Computed values

## tetragonal ordered Sr0.5Ca0.5F2 [P4/mmm]
DFT-r2SCAN results
in-plane electron effective mass m*ab: 0.59 m₀
effective electron mass in the c direction: 0.61 m₀

## trigonal MnPaSbO6 [P-31c]
r2SCAN+U results
in-plane electron effective mass m*ab: 18 m₀

## monoclinic Ho(C2O4)F·4H2O [C2/c]
r2SCAN+rVV10 results
effective mass of electrons at an angle of 2° to the normal of the (100) plane: 19 m₀
me* along b: 25 m₀
me* at 2° from c: 44 m₀

## triclinic KAuI6 [P-1]
r2SCAN+rVV10 results
electron effective mass along an axis tilted 11 degrees from [1−10]: 0.41 m₀
me* at 16° from c: 0.78 m₀
electron effective mass along an axis tilted 23 degrees from [111]: 7.2 m₀

## triclinic C13H12Cl2O6Zn [P-1]
r2SCAN+rVV10 results
effective electron mass at 2° to the a direction: 2.1 m₀
effective electron mass at 14° to the b* axis: 39 m₀

## tetragonal Na2NdHoO4 [I-4m2]
DFT-r2SCAN results
in-plane electron effective mass m*ab: 0.46 m₀
effective electron mass in the c direction: 0.34 m₀

## orthorhombic KB3H8 (potassium octahydrotriborate) [Cmcm]
DFT-r2SCAN results
me* along a: 0.84 m₀
effective electron mass in the c direction: 1.4 m₀
me* along b: 1.9 m₀

## LiZnPO4·H2O [Pna21]
DFT-r2SCAN results
effective electron mass in the c direction: 0.52 m₀
me* along a: 0.53 m₀
me* along b: 0.57 m₀

## triclinic Na4MoO2N2 [P-1]
DFT-r2SCAN results
electron effective mass along an axis tilted 10 degrees from [1−10]: 0.60 m₀
electron effective mass along an axis tilted 10 degrees from [110]: 0.85 m₀
electron effective mass along a direction 5° from the reciprocal axis c*: 2.3 m₀

## trigonal KRuInH6 [P312]
DFT-r2SCAN results
in-plane electron effective mass m*ab: 0.76 m₀
effective electron mass in the c direction: 0.94 m₀

## tetragonal La2CdO2S2 [P4_2/nmc]
DFT-r2SCAN results
in-plane electron effective mass m*ab: 0.40 m₀
effective electron mass in the c direction: 1.0 m₀

## monoclinic C3H7O5P [P2_1/c]
r2SCAN+rVV10 results
me* along b: 2.0 m₀

## triclinic KCdGeP2 [P-1]
r2SCAN+rVV10 results
electron effective mass along an axis tilted 3 degrees from [01−1]: 0.35 m₀
electron effective mass along an axis tilted 8 degrees from [1−1−1]: 1.1 m₀
effective electron mass at 7° to the a direction: 1.4 m₀

## monoclinic InSe2 [C2/m]
r2SCAN+rVV10 results
me* along b: 0.15 m₀
electron effective mass along a direction 32° from the reciprocal axis c*: 0.15 m₀
effective electron mass at 32° to the a direction: 0.50 m₀

## C10H6N2O4S2 [P21/c]
r2SCAN+rVV10 results
me* along b: 2.2 m₀
effective electron mass in the c direction: 11 m₀

## monoclinic HgRuCl6 [C2/m]
r2SCAN+rVV10 results
effective mass of electrons in the [101] direction: 6.4 m₀
effective mass of electrons in the [10−1] direction: 14 m₀
me* along b: 27 m₀